DFT results

We ran PBE on Al1 As2 Ga3 Sb2 in No. 156 and found that its volume is 26.7 Å³ per atom.